gas-phase reaction Ir(MeCp)(CO)2 → Ir(MeCp)(CO) + CO
functional: PBE0-D3(BJ)
remark: not checked against measurements; a ground state's spin is unsure
reaction enthalpy for bond cleavage at 298 K: 297.0 kJ mol⁻¹
entropy of reaction at 298 K and 1 bar: 167 J/(mol K)